Calculated properties

r2SCAN gives orthorhombic Au2RhNb2 in #71 an average net Bader charge per Nb atom of 1.09 e, an average net Bader charge per Rh atom of -0.92 e and an average net Bader charge per Au atom of -0.63 e.